Calculated properties

Crystal & Case & Method & Remark & Net spin moment of the cell [μB] & Largest spin moment on one atom [μB] \\
\hline
C40 chromium disilicide & Sc atom occupying a Cr lattice site ($\mathrm{Sc_{Cr}}$), site fraction 1/9 & LDA & doubtful: the moment doesn't fit the electron count, so bands are partly filled on this k-mesh & 0.533 & 0.103 \\